DFT results

At the r2SCAN shifted to the HSE06 gap + SOC level, Bi2Ti2O7 (C2/m) shows a refractive index extrapolated to infinite wavelength of 2.26, an ion-clamped dielectric constant of 5.09, a refractive index at 589 nm of 2.35, a long-wavelength birefringence of 0.061, a birefringence value (Δn) at λ = 589 nm of 0.078 and a constringence of 18.
At the r2SCAN+rVV10 shifted to the HSE06 gap level, RbAuSe2S (C2/c) shows a refractive index extrapolated to infinite wavelength of 2.55, an ion-clamped dielectric constant of 6.48, a refractive index at 589 nm of 2.93, a long-wavelength birefringence of 0.484, a birefringence value (Δn) at λ = 589 nm of 0.733 and an absorption threshold for vertical transitions at α = 1 μm⁻¹ of 2.31 eV.
At the r2SCAN shifted to the HSE06 gap level, strontium cyanate (SrC2O2N2) (R3c) shows a refractive index extrapolated to infinite wavelength of 1.79, an ion-clamped dielectric constant of 3.19, a refractive index at 589 nm of 1.82, a long-wavelength birefringence of 0.332, a birefringence value (Δn) at λ = 589 nm of 0.359 and a constringence of 36.
According to r2SCAN+rVV10 shifted to the HSE06 gap, C6H6LaNO8S (P-1) has a refractive index extrapolated to infinite wavelength of 1.77, an ion-clamped dielectric constant of 3.15, a refractive index at 589 nm of 1.83, a long-wavelength birefringence of 0.336, a birefringence value (Δn) at λ = 589 nm of 0.407 and a constringence of 19.